Compound & Space group & Method & Remark & Result \\
\hline
Hf$_{2}$TaNbC$_{4}$ & C2/m & DFT (PBEsol) & - & density of electronic states g(E) within roughly 0.4 eV on either side of the Fermi level 0.295 states/eV per atom \\
In10Al2AsPSb10 & P1 & PBE0 & doubtful: it includes the strain energy of another functional's geometry & enthalpy of mixing ΔH$_{mix}$ from the Cm end members In$_{5}$AlPSb$_{5}$ and In$_{5}$AlAsSb$_{5}$ -0.116 meV per atom \\